Sb, two-dimensional crystal by DFT-r2SCAN => lowest optical phonon at the zone centre (negative if imaginary) 167.0 cm⁻¹
ordered Mo0.5W0.5S2 [P-6m2], +1% biaxial strain in the (0001) plane, other dimensions held by PBE+D3(BJ) => lowest optical phonon at the zone centre (negative if imaginary) 31.14 cm⁻¹
YInB2N4 [Pmmm] by PET-MAD-S 1.6 (machine-learned potential) => lowest optical phonon at the zone centre (negative if imaginary) -723.4 cm⁻¹
MoRh [R-3m], +2% biaxial strain in the (0001) plane by DFT-PBE => lowest optical phonon at the zone centre (negative if imaginary) 98.48 cm⁻¹
rock-salt YSe [Fm-3m], +2.4% biaxial strain in the (001) plane by DFT-PBEsol => lowest optical phonon at the zone centre (negative if imaginary) 183.0 cm⁻¹
ZrNF [F-43m] by PBE+U => lowest optical phonon at the zone centre (negative if imaginary) 258.4 cm⁻¹
vacancy-ordered double perovskite Rb2TeCl6 [Fm-3m] by DFT (LDA) => lowest optical phonon at the zone centre (negative if imaginary) 10.95 cm⁻¹
IrCoSi2 [Pmn21] by MACE-MPA-0 (machine-learned potential) (remark: doubtful: it relaxed to a cell whose proportions differ from the given one's by over 8%) => lowest optical phonon at the zone centre (negative if imaginary) 92.92 cm⁻¹
Pb3Ag3AsP2 [P-6] by PET-OMAD-S (machine-learned potential) => lowest optical phonon at the zone centre (negative if imaginary) 49.79 cm⁻¹
beta-tin Si, +2.4% uniaxial strain along [110] by PET-OMAD-S (machine-learned potential) => lowest optical phonon at the zone centre (negative if imaginary) 133.4 cm⁻¹
ScYTa2O8 [C2] by DFT-PBE => lowest optical phonon at the zone centre (negative if imaginary) 104.4 cm⁻¹
Er2CH2 [I-4m2] by PET-OMat-S (machine-learned potential) => lowest optical phonon at the zone centre (negative if imaginary) 101.6 cm⁻¹